Computed values

| Compound | Space group | System | Theory | Remark | Result |
|---|---|---|---|---|---|
| cubic Y2O3 | - | point defect Hf_Y, charge -1, on the Y site with 6 O at 2.25 to 2.33 Å | r2SCAN | - | avg. Bader charge (3 O sites, 2.1 Å from defect center) -1.44 e; Bader charge of one O atom 2.2 Å from the defect center -1.46 e; Bader charge of one O atom 2.3 Å from the defect center -1.46 e; Bader charge of one O atom 2.8 Å from the defect center -1.45 e; Bader charge of one Y atom 3.4 Å from the defect center 2.19 e; mean Bader charge on the 2 Y atoms in the lower-valued of 2 groups at 3.5 Å from the defect centre 2.09 e |
| hydroxylated anatase TiO2 (001) facet with 4.7 singly coordinated OH groups per nm² | - | surface O atom (bonded to Ti; accepting an H bond from O; 0.4 Å below the adsorbate-free surface's top heavy atom) beside reacted Ti(NMe2)4 (turned into C8H25N4Ti (with H from the slab, on O)), coverage 0.78 per nm² | r2SCAN on r2SCAN+rVV10 geometries | the real surface's full reconstruction is left out; other products may be lower | ground-state QTAIM charge of O -1.06 e; Bader charge on core-ionised O, counting the hole's positive charge -0.67 e |
| pristine Cu2O (111) facet | - | surface O atom (bonded to Cu, and to C of the adsorbate; 1.3 Å above the adsorbate-free surface's top heavy atom) beside reacted 1,3-dimethylimidazol-2-ylidene (turned into C5H8N2O (with O from the slab, with no bond to the surface)), coverage 0.81 per nm² | r2SCAN on r2SCAN+rVV10 geometries | another termination may be more stable; the surface is metastable, as it has a lower form; includes a rearrangement of the slab; other products may be lower | ground-state QTAIM charge of O -1.22 e; Bader charge on core-ionised O, counting the hole's positive charge -0.72 e |
| ZnO(0001) (wurtzite, hydroxylated, 5.6 bridging OH/nm²) | - | O atom (in C3H7O; bonded to C, and to Zn of the surface; accepting 2 H bonds from O) of reacted iPrOH (split into C3H7O (on Zn) and H (on O)), coverage 0.92 per nm² | r2SCAN on r2SCAN+rVV10 geometries | the slab has an unscreened polarization field; other products may be lower | ground-state QTAIM charge of O -1.23 e; Bader charge on core-ionised O, counting the hole's positive charge -0.74 e; ΔN_Bader of the adsorbate (core-hole state minus ground state, overestimates charge transfer) 0.27 |
| beta-Ga2O3 | C2/m, monoclinic | (Al_Ga + Ti_Ga) complex, charge +1, on the Ga site with 6 O at 1.94 to 2.07 Å | r2SCAN | - | Bader charge of one O atom 1.2 Å from the defect center -1.31 e; Bader charge of one O atom 1.4 Å from the defect center -1.38 e; avg. Bader charge (2 O sites, 2.4 Å from defect center) -1.39 e; avg. Bader charge (2 O sites, 2.5 Å from defect center) -1.27 e; Bader charge of one Ga atom 2.7 Å from the defect center 2.00 e; avg. Bader charge (2 Ga sites, 3.0 Å from defect center) 1.92 e |
| monoclinic HfO2 | P2_1/c, monoclinic | (Ca_Hf + F_O) complex, charge -1, on the O site with 3 Hf at 2.04 to 2.14 Å | r2SCAN | - | Bader charge of one O atom 2.2 Å from the defect center -1.35 e; Bader charge of one O atom 2.3 Å from the defect center -1.29 e; Bader charge of one O atom 2.4 Å from the defect center -1.29 e; Bader charge of one O atom 2.7 Å from the defect center -1.35 e; Bader charge of one Hf atom 2.7 Å from the defect center 2.65 e; Bader charge of one O atom 2.9 Å from the defect center -1.34 e |
| m-ZrO2 | - | (Cl_O + La_Zr) complex, charge +2, on the O site with 3 Zr at 2.05 to 2.16 Å | r2SCAN | - | Bader charge of one O atom 4.3 Å from the defect center -1.35 e; avg. Bader charge (2 O sites, 4.9 Å from defect center) -1.33 e |
| α-Al2O3 | - | (Hf_Al + O_i) complex, charge +1, atom: O with 1 O at 1.43 Å and 3 Al at 1.87 to 1.99 Å, bonded to the defect's own O | r2SCAN | - | O Bader charge q (ground state) -0.94 e; Δq_Bader(O) relative to the pristine bulk 0.73 e |
| α-quartz SiO2 | P3221 | Hf on Si's site next to interstitial K, charge +1 | r2SCAN | - | Bader charge of one O atom 1.0 Å from the defect center -1.48 e; Bader charge of one Si atom 2.4 Å from the defect center 3.22 e; Bader charge of one O atom 2.7 Å from the defect center -1.43 e; Bader charge of one O atom 2.9 Å from the defect center -1.62 e; Bader charge of one O atom 3.0 Å from the defect center -1.63 e; avg. Bader charge (2 O sites, 3.1 Å from defect center) -1.62 e |
| A-type La2O3 | - | (Ge_La + H_i) complex, charge +2, atom: O with 1 H at 0.98 Å, 5 La at 2.55 to 2.86 Å and 1 O at 2.80 Å, 1.0 Å from the defect | r2SCAN | - | O Bader charge q (ground state) -1.40 e; Δq_Bader(O) relative to the pristine bulk 0.04 e |
| HfZrO4 | Pc | Ga on Hf's site next to N on O's site, polar orthorhombic phase, Hf and Zr in alternate (001) planes, charge +2, on the O site with 2 Hf at 2.12 to 2.24 Å and 2 Zr at 2.15 to 2.26 Å | r2SCAN | - | Bader charge of one O atom 3.0 Å from the defect center -1.31 e; Bader charge of one Hf atom 3.1 Å from the defect center 2.64 e; avg. Bader charge (2 O sites, 3.3 Å from defect center) -1.35 e; Bader charge of one Zr atom 3.3 Å from the defect center 2.66 e; Bader charge of one O atom 3.4 Å from the defect center -1.35 e; Bader charge of one Zr atom 3.6 Å from the defect center 2.68 e |
| Ge | Fd-3m, cubic | O substituting for Ge at the (111) coherent twin boundary, charge 0 | r2SCAN | - | Q_Bader(O), site nearest the fault plane -1.28 e; nearest-neighbor distance of O on the site nearest the fault plane 1.837 Å; Q_Bader(O), far from the fault -1.28 e; shortest interatomic distance to O at a site far from the fault 1.836 Å; relaxation volume far from the fault -12.6 Å^3 |